First-principles data

crystal, symmetry, system, theory, remark, nuclear quadrupole coupling constant CQ of ⁴⁷Ti [MHz], integrated spin magnetization in the atom's Voronoi volume [electrons]
anatase TiO2, #141, "aluminum-for-titanium substitution (AlTi), charge 0, spin 1/2, about Cs symmetry, nucleus: Ti with 6 O at 1.84 to 2.07 Å, 2.07 Å from the atom with the most spin", r2SCAN on HSE06 geometries, "a lower, rearranged state exists", 17.5, -0.025